r²SCAN predicts that Ag₆LaBa₂(10-10) in P6/mmm, no. 191 (14.4-Å-thick slab) has a ⟨d_NN⟩ of 2.954 Å, a distance between the top and bottom atomic planes of the slab of 11.94 Å and a shortest interatomic distance d_min of 2.687 Å. HSE gives BeNaP(1 0 0) in P4/nmm, no. 129 (7.5-Å-thick slab) a ⟨d_NN⟩ of 2.377 Å, a distance between the top and bottom atomic planes of the slab of 5.969 Å and a shortest interatomic distance d_min of 2.123 Å. r²SCAN predicts that the (11-20) surface of BaAuGa2 in R-3m (6.6 Å film) has a ⟨d_NN⟩ of 2.794 Å, a distance between the top and bottom atomic planes of the slab of 5.014 Å and a shortest interatomic distance d_min of 2.568 Å. GGA-PBEsol gives the (001) surface of GdScSb in P4/nmm (8.2 Å film) a ⟨d_NN⟩ of 3.068 Å, a distance between the top and bottom atomic planes of the slab of 5.438 Å and a shortest interatomic distance d_min of 3.044 Å.